First-principles data

Formula & Symmetry & Method & Cell volume per atom [A^3/atom] \\
\hline
ScAlSiO5 & C2/c & r2SCAN & 10.9 \\
HfCuAg2 & P21/m & r2SCAN & 17.0 \\
Li5Fe4Co2As6 & Pmm2 & r2SCAN & 17.1 \\
Cu₃HgS₈ & C2/m, No. 12 & r2SCAN+rVV10 & 17.5 \\
Co4Si3 & P21/m & r2SCAN & 10.4 \\
LaYMo2N6 & P1 & r2SCAN & 16.8 \\
CrRhSn₂ & P-4n2, No. 118 & r2SCAN & 21.0 \\
CdAl₃Sb₅ & P2₁, No. 4 & r2SCAN & 31.6 \\